ammineite (Cu(NH$_3$)$_2$Cl$_2$) by r2SCAN+U+rVV10 → average volume of copper atoms by Bader partitioning 10.7 Å^3, average volume of nitrogen atoms by Bader partitioning 14.2 Å^3, average volume of hydrogen atoms by Bader partitioning 3.3 Å^3, average volume of chlorine atoms by Bader partitioning 28.1 Å^3
NaFeW2O8 (P2/c) by r2SCAN+U → C$_{11}$ 138 GPa, C$_{12}$ 60.2 GPa, C$_{13}$ 67.5 GPa, C$_{22}$ 158 GPa, C$_{23}$ 69.7 GPa, C$_{33}$ 236 GPa
Cs$_4$Mn$_3$SnCl$_{12}$ (No. 229) by r2SCAN+U+rVV10 → theoretical energy gap 3.2 eV
Au$_2$CuGe (No. 123) by r2SCAN → width of the hyperbolic region 0.00 eV, ⟨ε$_2$^inter⟩ (800–2500 nm) 42
Cs$_2$TcI$_5$Cl (No. 107) by HSE06 → theoretical E$_g$^dir 1.91 eV
V$_5$Mo$_4$Mn (No. 123) by r2SCAN → V-3d N(E$_F$) per eV per V atom 0.56, Mo-4d N(E$_F$) per eV per Mo atom 0.44, Mn-3d N(E$_F$) per eV per Mn atom 0.36
VMnCo4Si2 (R-3m) by r2SCAN (remark: metallic, and in good metals electrons carry most of the heat) → bulk-to-shear modulus ratio 1.92, longitudinal sound velocity v$_L$ 7.26 km/s, sound velocity v$_T$ (shear mode) 4.02 km/s, v$_m$ 4.48 km/s, Θ$_D$ 599 K, minimum lattice contribution to the thermal conductivity 1.7 W m⁻¹ K⁻¹
2H-copper(I) ferrite by r2SCAN+U → conduction-band effective mass 3.30 m₀
AgIn(HPO$_4$)$_2$ (No. 14) by r2SCAN → slope of E$_g$ versus pressure 8.8 meV/GPa, theoretical derivative of the band gap with respect to ln V -0.61 eV, theoretical dE_g^dir/d ln V -0.80 eV, inverse volume compressibility 68.7 GPa
CuPdCl6 (C2/m) by r2SCAN+U+rVV10 → minimum Cu–Cl interatomic distance 2.29 Å, minimum Pd–Cl interatomic distance 2.33 Å
K$_2$CeO$_3$ (No. 12) by r2SCAN → E$_f$ -2.6 eV per atom
lithium rhenate(VII) (No. 2) by r2SCAN shifted to the HSE06 gap → refractive index in the long-wavelength limit 1.88, ion-clamped dielectric constant 3.54, n(589 nm) 1.92, zero-frequency electronic birefringence Δn(0) 0.018, birefringence at 589 nm 0.020, constringence 30